Within r2SCAN+D3(BJ), Na incorporated on the Sr sublattice in SrY2O4 (Cmcm, no. 63) (16.7% Na doping) is found to have a net magnetic moment of the simulation cell (spin only) of 1 μB and a maximum site-projected spin moment of 0.107 μB.
As incorporated on the O sublattice (next to 1 Co) in Sr4TiCoO8 (Cmmm, no. 65) (1 out of 16) was studied in r2SCAN+rVV10 (remark: doubtful: the run may have ended in a false, metastable or unconverged electronic or spin state), where its net magnetic moment of the simulation cell (spin only) equals 7 μB and its maximum site-projected spin moment equals 2.898 μB.
P incorporated on the Mg sublattice in CaTi2O4-type MgAl2O4 (10% P doping) was studied in DFT-LDA, where its net magnetic moment of the simulation cell (spin only) equals 1 μB and its maximum site-projected spin moment equals 0.401 μB.
Within DFT (PBEsol), a neutral Fe self-interstitial in Rb2MgFeH6 (P-3m1, no. 164) (60-atom simulation cell) (remark: doubtful: the moment doesn't fit the electron count, so bands are partly filled on this k-mesh) is found to have a net magnetic moment of the simulation cell (spin only) of 3.142 μB and a maximum site-projected spin moment of 2.133 μB.
Within r2SCAN+D3(BJ), Se incorporated on the I sublattice (site 1 of 2) in NbBr2I2 (Immm, no. 71) (1 out of 16) is found to have a net magnetic moment of the simulation cell (spin only) of 1 μB and a maximum site-projected spin moment of 0.363 μB.
Within DFT (PBEsol), Ti incorporated on the vanadium sublattice in zircon ScVO4 (1 out of 8) is found to have a net magnetic moment of the simulation cell (spin only) of 0.930 μB and a maximum site-projected spin moment of 0.109 μB.
Mn incorporated on the vanadium sublattice in VN (I41md, no. 109) (1 out of 18) was studied in r2SCAN meta-GGA, where its net magnetic moment of the simulation cell (spin only) equals 2 μB and its maximum site-projected spin moment equals 2.317 μB.
Te incorporated on the I sublattice in RaBiO2I (Cmcm, no. 63) (1 out of 8) was studied in DFT (PBEsol) (remark: doubtful: the cell isn't fully relaxed), where its net magnetic moment of the simulation cell (spin only) equals 1 μB and its maximum site-projected spin moment equals 0.642 μB.
Within DFT (PBEsol), Au incorporated on the Pd sublattice in SrPdF5 (C2/c, no. 15) (16.7% Au doping) (remark: doubtful: a missing or small moment may come from starting with too little spin, or none) is found to have a net magnetic moment of the simulation cell (spin only) of 1 μB and a maximum site-projected spin moment of 0.598 μB.
Si incorporated on the N sublattice in KNCO (R3m, no. 160) (1 out of 16) was studied in r2SCAN meta-GGA, where its net magnetic moment of the simulation cell (spin only) equals 1 μB and its maximum site-projected spin moment equals 0.104 μB.
Cs3Li3Fe3AsS5 (P-1, no. 2) (pair in the close arrangement) was studied in r2SCAN+rVV10, where its net magnetic moment of the simulation cell (spin only) equals 22 μB and its maximum site-projected spin moment equals 3.394 μB.
Pt incorporated on the Ag sublattice in Ag2CdSiSe4 (I-42m, no. 121) (1 out of 8) was studied in HSE06 hybrid DFT (remark: doubtful), where its net magnetic moment of the simulation cell (spin only) equals 1 μB and its maximum site-projected spin moment equals 0.451 μB.